According to PBEsol, Al1 K1 Si1 in P6<sub>3</sub>/mmc, #194 has a CBM effective mass of 0.34 m₀.